First-principles data

When a surface Mo atom (bonded to 10 Mo, and to C and Si of the adsorbate; 0.2 Å above the adsorbate-free surface's top heavy atom; one of 2 alike) beside reacted SiMe3F (split into C2H6FSi (on Mo) and CH3 (on Mo)) on adsorbate-free Mo (110) facet (0.89 nm⁻² coverage) is calculated with RPBE ΔSCF on r2SCAN+rVV10 geometries (remark: its lab check passed, but had no case like this; other products may be lower), the Mo 3d5/2 core-level binding energy (CLBE, Fermi-level reference, aligned to one measured peak) is 227.80 eV and the Mo 3d5/2 core-level shift with respect to the substrate line is -0.10 eV.